Simulation summary

When HfZr4Se10 in C2/m is calculated with HSE06+D3(BJ), the calculated widest band gap in the vicinity of the Fermi level is 0.574 eV and the calculated HOMO-LUMO energy gap ΔE_HL is 0.574 eV.

We ran HSE on Ba₂CdSe₃ in Pnma and found that its calculated widest band gap in the vicinity of the Fermi level is 2.535 eV and its calculated HOMO-LUMO energy gap ΔE_HL is 2.535 eV.